DFT results

Formula	Theory	Log10 of the holes per cm³	Acceptor level [eV]	Log10 of the compensating charge per cm³	Supersaturation [eV]
4H-SiC, doped with 10^17 cm⁻³ Al, grown at 1600 °C with anion share 1	VASP (PBEsol with hybrid band edges)	15.26	0.354	12.36	-1.54